Simulation summary

PbSb2Sr (P4/mmm, tetragonal), wavelength: 532, thickness: 10
functional: PBEsol, from the optical spectrum
ħω_p (Drude): 6.21 eV

Ga3Pd2Y (P6/mmm, hexagonal), wavelength: 633, thickness: 10
functional: r²SCAN, from the optical spectrum
ħω_p (Drude): 5.70 eV

HfSiTe (P4/nmm), wavelength: 633, thickness: 10
functional: PBEsol, from the optical spectrum
ħω_p (Drude): 3.35 eV

NbTe2Tl (P-6m2, hexagonal), wavelength: 633, thickness: 10
functional: r²SCAN, from the optical spectrum
ħω_p (Drude): 3.03 eV

Nb2Se3 (P21/m)
functional: r²SCAN+rVV10, from the optical spectrum
ħω_p (Drude): 1.80 eV

Cu3Se8 (R-3)
functional: r²SCAN, from the optical spectrum
ħω_p (Drude): 3.57 eV

ScHfTi2N4 (P3m1)
functional: r²SCAN, from the optical spectrum
ħω_p (Drude): 5.51 eV

In2Pd2Sr (P4/nmm, tetragonal), wavelength: 633, thickness: 10
functional: PBEsol, from the optical spectrum
ħω_p (Drude): 4.90 eV

Pt2ScZr (Fm-3m, cubic)
functional: r²SCAN, from the optical spectrum
ħω_p (Drude): 6.34 eV

Cu2NaS2 (P4_2/m, tetragonal)
functional: r²SCAN+rVV10, from the optical spectrum
ħω_p (Drude): 2.20 eV

Al6GeNa (Cmcm, orthorhombic), wavelength: 633, thickness: 10
functional: r²SCAN+rVV10, from the optical spectrum
ħω_p (Drude): 6.30 eV

KO6Os2 (P-1, triclinic)
functional: r²SCAN, from the optical spectrum
ħω_p (Drude): 1.88 eV

Hf2RbSe6 (Immm, orthorhombic)
functional: r²SCAN+rVV10, from the optical spectrum
ħω_p (Drude): 4.41 eV

NaPd2In (I4/mmm)
functional: r²SCAN, from the optical spectrum
ħω_p (Drude): 6.47 eV

Cu8Ge6Li15 (R-3m, rhombohedral), wavelength: 633, thickness: 10
functional: r²SCAN, from the optical spectrum
ħω_p (Drude): 4.95 eV

B3Be3LuZr2 (P-6m2, hexagonal)
functional: r²SCAN, from the optical spectrum
ħω_p (Drude): 4.60 eV

InNZr3 (Cmcm, orthorhombic), wavelength: 633, thickness: 10
functional: PBEsol, from the optical spectrum
ħω_p (Drude): 3.52 eV

IrLiSn4 (I4/mcm, tetragonal)
functional: r²SCAN, from the optical spectrum
ħω_p (Drude): 2.86 eV

Nb2Te3 (C2/m)
functional: r²SCAN+rVV10, from the optical spectrum
ħω_p (Drude): 1.70 eV

InTe6Y2 (I4/mmm, tetragonal)
functional: r²SCAN, from the optical spectrum
ħω_p (Drude): 5.76 eV

Bi4Hg3Na2Pb (P4/mmm, tetragonal)
functional: r²SCAN, from the optical spectrum
ħω_p (Drude): 5.10 eV

In2KNa4 (Pmmn, orthorhombic)
functional: r²SCAN+rVV10, from the optical spectrum
ħω_p (Drude): 3.13 eV

AgAuMg2 (Fm-3m, cubic)
functional: r²SCAN, from the optical spectrum
ħω_p (Drude): 8.35 eV

Pd5Ti3 (P4/mmm, tetragonal)
functional: r²SCAN, from the optical spectrum
ħω_p (Drude): 3.76 eV

SSeY (P4/nmm, tetragonal)
functional: r²SCAN+rVV10, from the optical spectrum
ħω_p (Drude): 5.86 eV

BaBiPo2Te (P4/nmm)
functional: r²SCAN, from the optical spectrum
ħω_p (Drude): 5.94 eV